First-principles data

At the harmonic transition-state theory on rev-vdW-DF2 level, the reaction SiH2I2* → SiH2I* + I* on Si-terminated MnP-type RhSi(011) (axes b < a < c) precovered with 10.1 F per nm² (1.58 nm² cell) (remark: this method missed its lab check on clean surfaces' barriers; the layer has a lower arrangement that the search missed; the barrier may be too high, as the path starts above the reactants' lowest state; the surface itself rearranges; counts from the reactant's rearranged layer; the top may be too high, as its layer is in a higher form than the reactant's; may include a further rebuilding of the surface) shows a common logarithm of the reaction probability per surface collision from the gas phase at 300 °C, layer blocking not included of -21.5. At the r²SCAN+rVV10 level, polar orthorhombic (Pca21) Hf0.75Zr0.25O2 with Ga on 6.25% of the cation sites and compensating vacancies on 1.56% of the O sites (stress-free, one quasi-random Hf23Zr7Ga2O63 cell, uniform polarization reversal with oxygen crossing the cation planes, through Pbcm) (remark: this method missed its lab check; real films switch at far lower fields) shows a forward intrinsic coercive field (maximum-slope estimate from the switching path) of 16.7 MV/cm and a homogeneous-switching coercive field from the path's steepest slope, backward of 15.6 MV/cm. According to transition-state theory on r²SCAN+rVV10, the reaction O-H* + Y(MeCp)3 → O-Y(MeCp)2* + MeCpH (first ligand exchange) on hydroxylated (111) surface of bixbyite-type Y2O3, bearing 3.1 bridging OH groups per square nanometre (1.94 nm² cell) (remark: this method missed its lab check on barriers; a higher saddle may lie on the way; the products lie above the transition state) has a common logarithm of the rate constant in s⁻¹ for the adsorbed reactant to cross the barrier at 100 °C of 0.0, a common logarithm of the rate constant in s⁻¹ for the adsorbed reactant to cross the barrier at 200 °C of 2.8, a common logarithm of the rate constant in s⁻¹ for the adsorbed reactant to cross the barrier at 300 °C of 4.6 and a common logarithm of the rate constant in s⁻¹ for the adsorbed reactant to cross the barrier at 400 °C of 5.8. At the r²SCAN+rVV10 level, a ZrO2(100) thin-film capacitor (tetragonal P42/nmc phase, Ru(0001) electrodes, short-circuited) (8 cation planes thick, clamped to the polar phase's lattice, pseudocubic indices, fourfold axis in the plane along the polar phase's long axis, hcp Ru strained to fit the film, abrupt single-domain model, planes counted from an interface, mean of both sides) (remark: not checked against measurements; the electrode is strained by up to 5.5%; the film's middle turned polar) shows an average Bader charge of the cations in cation plane 1 of 2.50 e, an average Bader charge of the cations in cation plane 2 of 2.68 e, an average Bader charge of the cations in cation plane 3 of 2.68 e and an average Bader charge of the cations in cation plane 4 of 2.68 e. According to r²SCAN on HSE06 geometries, a Pt substitutional on Al in sapphire (aluminum(III) oxide) (charge +2, spin 1/2, about C1 symmetry) has a summed spin population Σρ(Al) of 0.00 electrons, a summed spin population Σρ(O) of 0.66 electrons and a summed spin population Σρ(Pt) of 0.34 electrons. At the HSE06 on r²SCAN geometries level, an In atom (bonded to 5 O and 1 H; to 6 O without the defect; 2.01 Å from the defect) at an O vacancy holding two H (charge +2; as one H on metal and a hydroxyl; the missing O was bonded to 2 In and 2 Zn; nearest metals Zn at 1.9 Å, In at 2.1 Å, Zn at 2.6 Å, In at 3.0 Å and In at 3.6 Å) in amorphous InZnO_x (In/Zn = 1/1) (remark: such values missed their lab check, which had only other elements; a learned potential made the glass) shows a ¹¹⁵In NQCC (C_Q) of -160 MHz. At the r²SCAN+rVV10//rev-vdW-DF2 level, the reaction AlH2(Cp)* → AlH2* + (Cp)* on Al/Cu-terminated θ-CuAl2(101) (remark: this method puts whole depositions too far uphill) shows a reaction energy for separately adsorbed reactants and products of 0.07 eV. At the r²SCAN+rVV10 level, a shorted capacitor of polar (Pca21) Hf0.5Zr0.5O2 (001) between Ti-ended TiN(111) electrodes (8 cation planes thick, ordered alloy, rock-salt TiN strained to fit the film, abrupt single-domain model, polarization counted from cubic fluorite, with Ru in place of the metal of the electrode's first plane at its top interface, polarized toward the top interface, at the interface that the polarization points toward) (remark: not checked against measurements; the film reconstructed here) shows a height of the first electrode layer above the film's outermost cations of 2.52 Å, a first-layer buckling of the electrode of 0.65 Å, a net charge of the nearer electrode half by Bader partitioning, normalised to interface area of -1.04 e/nm², an average net Bader charge of the outermost O in the film of -1.27 e and a maximum height of the film's O atoms above its outermost cation plane of 0.83 Å. At the HSE06 on r²SCAN geometries level, substitutional N on the As site at the As-core 90° Shockley partial in gallium monoarsenide (GaAs) (space group F-43m) (Burgers vector 1/6⟨112⟩, line along ⟨110⟩, glide plane (111), core structure: glide set, with the double-period reconstruction, one defect per 16.0 Å of line) (remark: the same calculation in r2SCAN missed its lab check in Si) shows a binding energy to the dislocation in charge state 0 (positive = attractive) of 0.92 eV. According to HISS, a Ga vacancy near the Al2O3/As-terminated In0.5Ga0.5As(001) interface (5.4 Å into the In0.5Ga0.5As from interface 1, the upper As-terminated (001) face of In0.5Ga0.5As against Al2O3, at a site bonded to 4 As) (remark: one site in one model; the defect moves or rebonds away from this site; not converged with the cell's size; the same calculation in HSE06 missed its lab check) has an effective correlation energy U for defect charge q = +1 of 1.23 eV, an effective correlation energy U for defect charge q = 0 of -0.50 eV and an effective correlation energy U for defect charge q = -1 of 0.16 eV. According to r²SCAN ΔSCF on r²SCAN+rVV10 geometries, a surface Cu atom (bonded to 8 Cu, and to O of the adsorbate; 0.1 Å above the adsorbate-free surface's top heavy atom; one of 3 alike) beside intact adsorbed MoO2Cl2 on bare Cu(100) (coverage 0.99 per nm²) (remark: its lab check passed, but had no case like this; at best metastable, as a reacted form is lower) has a Cu 2p3/2 core-level binding energy (CLBE, Fermi-level reference, aligned to one measured peak) of 932.52 eV, a copper 2p3/2 core-electron binding energy shift (ΔCEBE) from the same level in the substrate of -0.28 eV, a Cu 2p3/2 XPS shift due to initial-state effects, measured from the substrate's own peak of -0.37 eV and a final-state contribution to the Cu 2p3/2 core-level shift relative to the substrate peak of 0.09 eV. According to r2SCAN, an added Sb atom in CoSi2 (space group Fm-3m) (having taken the site of one Co, which it pushed off) has a Bader charge on Sb of -0.47 e, a Sb magnetic moment of 0 Bohr magnetons, an Ω_rel of 24.2 Å³, a nearest Sb–Co separation of 2.50 Å and a nearest Sb–Si separation of 2.59 Å.